Simulation summary

| Crystal | Symmetry | Case | Functional | AMSET-calculated hole mobility μ_h at 600 K [cm² V⁻¹ s⁻¹] | Second-best-axis μ_p at 600 K computed with AMSET [cm² V⁻¹ s⁻¹] | Fraction of hole scattering due to polar phonons in the pure crystal at 600 K [%] | Intrinsic hole–polar-phonon scattering rate at 600 K [per ps] | Carrier mobility at 600 K for p-type doping of 10²¹ cm⁻³ (AMSET) [cm² V⁻¹ s⁻¹] | Hole conductivity σ_h at 600 K (n_h = 10²¹/cm³, AMSET) [S/cm] |
|---|---|---|---|---|---|---|---|---|---|
| ZnGaAlGeN₄ | I4̄, tetragonal | temperature: 600, bands: hse06, carriers: holes, doping: 21 | AMSET (r2SCAN's bands fitted to HSE06's, with spin-orbit coupling) | 10 | 10 | 88 | 120.8 | 13 | 2128 |